Task: estimate the rev-vdW-DF2//r2SCAN+rVV10 result for the etch step (*Si)SnF3 + F2(g) → *SiF + SnF4(g) (F2 breaking the last Sn-Si back bond; once the site has reacted with 2 F2; Sn in place of the reacting Si atom) on silicon (100) surface in the 2×1 reconstruction with one fluorine atom at each end of every dimer (1.18 nm² cell) (remark: not checked against measurements; may include the relief of strain in an etched pit).
Answer: E(separated products) − E(separated reactants) -5.29 eV